| formula | system | theory | remark | result |
|---|---|---|---|---|
| oxygen interstitial (O_i) in amorphous InGaZnO4 | at a site where it rests at charge 0 as a peroxide ion, with O bonded to Ga at 1.95 Å, In at 2.29 Å, and O bonded to Ga at 1.90 Å, Zn at 1.97 Å | HISS | a learned potential made the glass; not checked against measurements, and a related check on crystals missed; a single hole may be bound too weakly; one site in one model | effective Hubbard correlation energy U of the defect -1.29 eV |
| C vacancy near the interface of SiO2 on 4H-SiC(11-20) | in 4H-SiC, 2.2 Å from interface 2, site coordinated by 4 Si | TASK | one site in one model; the defect moves or rebonds away from this site; the same calculation in HSE06 missed its lab check | U_eff (q = +1) 1.97 eV |
| nitrogen incorporated in place of oxygen in an amorphous In-Ga-O network (In-to-Ga ratio of 3 to 1) | O site originally coordinated by three In atoms at 2.14, 2.19 and 2.28 Å | DD-PBE0 | a learned potential made the glass; not checked against measurements, and a related check on crystals missed; a single hole may be bound too weakly; one site in one model | effective Hubbard correlation energy U of the defect -0.46 eV |